Computed values

| formula | case | theory | remark | interatomic distance between bonded N and Si atoms [Å] | distance from surface N to the bonded Hf atom of the adsorbate [Å] |
|---|---|---|---|---|---|
| NH2- and NH-covered beta-phase Si3N4(0001) (6.0 and 6.0 per nm², respectively) | surface N atom (bonded to 2 Si, and to Hf of the adsorbate; 1.5 Å below the adsorbate-free surface's top heavy atom) beside the adsorbed product of the step N-H* + HfI4 → N-HfI3* + HI, at a coverage of 0.67/nm² | r2SCAN+rVV10 | the product may have lower forms | 1.71 | 2.08 |